First-principles data

Tl replacing Si (Tl_Si) in β-tungsten disilicide (1 out of 18) was studied in TM (remark: doubtful: it includes the strain energy of another functional's geometry), where its substitution energy equals 3.70 eV.
Within MACE-MPA-0 (machine-learned potential), Ag replacing Cd (Ag_Cd) in Zn4CdSeTe4 in Cm (1 out of 5) is found to have a substitution energy of 0.72 eV.